Computed values

With HSE06 on r2SCAN+rVV10 geometries, we obtain for Al/W co-doped tetragonal HfO₂ (P42/nmc) with 12.5% Al and 6.25% W on the cation sites (stress-free, one quasi-random Hf26Al4W2O64 cell) (remark: the same calculation in r2SCAN+rVV10 missed its lab check; the tetragonal cell is distorted, and is tetragonal only on average) an energy relative to the polar Pca21 phase of -43.7 meV per formula unit. With r2SCAN+rVV10, we obtain for antipolar orthorhombic (Pbca) HfO2 with Sr on 3.12% of the cation sites, compensating vacancies on 1.56% of the O sites and uncompensated vacancies on 1.56% of the O sites (stress-free, one quasi-random Hf31SrO62 cell) (remark: not checked against measurements) an energy relative to the polar Pca21 phase of -18.0 meV per formula unit. With HSE06 on r2SCAN+rVV10 geometries, we obtain for monoclinic (P21/c) HfO2 with Y on 6.25% of the cation sites and Mo on 3.12% of the cation sites (stress-free, one quasi-random Hf29Y2MoO64 cell) (remark: not checked against measurements) an energy relative to the polar Pca21 phase of -59.6 meV per formula unit. Calculations on antipolar orthorhombic (Pbca) ZrO₂ co-doped with 6.25 cat.% Mg and 12.5 cat.% Nb (stress-free, one quasi-random Zr26Nb4Mg2O64 cell) with r2SCAN (remark: not checked against measurements) yield an energy relative to the polar Pca21 phase of -2.4 meV per formula unit. With LDA, we obtain for Zn/W co-doped tetragonal ZrO₂ (P42/nmc) with 6.25% Zn and 6.25% W on the cation sites (stress-free, one quasi-random Zr28Zn2W2O64 cell) (remark: the same calculation in r2SCAN+rVV10 missed its lab check) an energy relative to the polar Pca21 phase of 2.1 meV per formula unit. With r2SCAN, we obtain for Ge/Sn co-doped tetragonal ZrO₂ (P42/nmc) with 6.25% Ge and 6.25% Sn on the cation sites (stress-free, one quasi-random Zr28Ge2Sn2O64 cell) (remark: the same calculation in r2SCAN+rVV10 missed its lab check) an energy relative to the polar Pca21 phase of -18.3 meV per formula unit. Calculations on antipolar orthorhombic (Pbca) HfO2 with Sc on 12.5% of the cation sites and Mo on 6.25% of the cation sites (stress-free, one quasi-random Hf26Sc4Mo2O64 cell) with PBEsol (remark: not checked against measurements) yield an energy relative to the polar Pca21 phase of -7.1 meV per formula unit. Calculations on monoclinic (P21/c) ZrO2 with Sc on 3.12% of the cation sites and Cl on 1.56% of the anion sites (stress-free, one quasi-random Zr31ScO63Cl cell) with r2SCAN (remark: not checked against measurements) yield an energy relative to the polar Pca21 phase of -48.0 meV per formula unit.